HfZr2TiS8 (space group P-42m) by GGA-PBEsol -> D_calc 4.738 g/cc, average nearest-neighbor distance ⟨dNN⟩ 2.445 Å, lattice constant a 6.176 Å, c 6.113 Å, average S-site bond length (first coordination sphere) 2.494 Å
SiN2O7 (space group P63/m, no. 176) by GGA-PBEsol -> D_calc 2.868 g/cc, average nearest-neighbor distance ⟨dNN⟩ 1.404 Å, lattice constant a 4.314 Å, c 12.08 Å, average of the 4 shortest interatomic distances from the N site 1.411 Å